Simulation summary

formula & space group & system & experiment & theory & remark & result \\
\hline
Nb3Se4 & P63/m & - & - & optB86b-vdW & - & DOS within ~0.4 eV of E$_F$ 0.460 states/eV per atom \\
ordered Ta$_{0.5}$Nb$_{1.5}$CN & P-6m2, no. 187 & (11-20)-oriented surface, 6.0 Å thin film & - & PET-OMat-S (machine-learned potential) & - & surface energy γ 2.6 J m⁻² \\
Sc3CoIn & P63/mmc & (10-10) surface, 17.7 Å film & - & r2SCAN & - & work function 3.4 eV \\
Hf4ZrS5Se5 & Cm & - & - & HSE06+D3 & - & atomic volume 24 Å³/atom \\
Sc$_2$Y$_2$La$_2$O$_9$ & Cm, no. 8 & Ti incorporated on the Y sublattice (5-fold site), 1 out of 4 & - & r2SCAN & - & total magnetic moment per cell 1 μ_B; largest local spin magnetic moment μ$_{spin}$ 0.078 μ_B \\
SnIn$_2$Cu$_6$Pd$_6$ & C2/m, no. 12 & - & - & PET-MAD-S 1.6 (machine-learned potential) & - & formation energy from the elements -0.2 eV per atom \\
AgCs$_3$F$_4$ & Immm, no. 71 & (100)-oriented surface, 10.1 Å thin film & - & r2SCAN & - & CBM depth below vacuum 1.3 eV \\
PtCo$_2$Fe$_9$ & P4/mmm, no. 123 & Ni incorporated on the Co sublattice, 1 out of 4 & - & PBEsol & - & a 3.998 angstrom; lattice parameter c 8.667 angstrom; average nearest-neighbor distance at the 8-coordinate dopant site 2.439 angstrom; relative change in mean atomic volume 0.054 % \\
AlNaSe$_2$ & I4/mcm, no. 140 & (100)-oriented surface, 15.1 Å thin film & - & optB86b-vdW & doubtful: it includes the strain energy of another functional's geometry & surface energy γ 0.3 J m⁻² \\
ordered CaZnSi$_{0.5}$Ge$_{0.5}$ & P-6m2, no. 187 & - & - & PBEsol & - & DOS within ~0.2 eV of E$_F$ 0.223 states/eV per atom; G$_{Hill}$ 44.32 GPa; E$_{Hill}$ 105.6 GPa; single-crystal elastic constant C11 157.7 GPa; single-crystal elastic constant C12 34.64 GPa; single-crystal elastic constant C13 31.70 GPa \\
tetragonal AGS & - & - & band gap = 2.7 eV (chalcopyrite, 298 K) & HSE06 & - & computed largest energy gap near the Fermi level 2.249 eV; computed ε(lowest unoccupied) − ε(highest occupied) 2.249 eV \\
IrRu$_5$W$_2$ & I4/mmm, no. 139 & neutral Ru on the W site, 32-atom simulation cell, with respect to the elemental phases & - & r2SCAN+SOC & doubtful: it includes the strain energy of another functional's geometry & formation enthalpy 1.1 eV \\
Al$_3$Ga$_4$N$_3$P$_4$ & Cm, no. 8 & C incorporated on the N sublattice (next to 4 Al), 1 out of 9 & - & HSE06 & doubtful & total magnetic moment per cell 0.000 μ_B; largest local spin magnetic moment μ$_{spin}$ 0.058 μ_B \\
theta-CuGa2 & P4/mmm & - & a = 2.83, c = 5.839 Å (θ, tetragonal) & r2SCAN & - & a 2.815 angstrom; lattice parameter c 5.744 angstrom; D$_{calc}$ 7.403 g/cm3; mean nearest-neighbour distance 2.515 angstrom; minimum atomic pair distance r$_{min}$ 2.487 angstrom \\
AuPdV & I4mm, no. 107 & (110)-oriented surface, 9.7 Å thin film & - & HSEsol & doubtful: it includes the strain energy of another functional's geometry & surface energy γ 1.8 J m⁻² \\
Hf4Sb2AsP & P-3m1 & (11-20) surface, 5.7 Å film & - & r2SCAN & - & work function 4.1 eV \\